- Ti3PtSe6 (R-3, rhombohedral), neutral selenium vacancy (V_{Se}), 30-atom cell, μi = μi(pure element): DFT-PBEsol formation energy 2.47 eV
- GeAs2Te4 (R-3m, rhombohedral), indium at the germanium position (In_{Ge}), on 1 of 4 sublattice sites: r²SCAN+rVV10 theoretical ε(lowest unoccupied) − ε(highest occupied) 0.000 eV
- Zn5S2Te3 (I-4m2): DFT-HSE06 theoretical bandgap 2.06 eV
- ScCoSn4 (Fmmm, orthorhombic), iron at the cobalt position (Fe_{Co}), on 1 of 4 sublattice sites: DFT-r2SCAN (remark: doubtful: the cells may be in different spin or electronic states, so their differences needn't come from the stated change) unit cell dimension c 12.57 Å, average distance from the dopant site to its 8 nearest neighbors 2.771 Å, relative change in mean atomic volume 1.010 %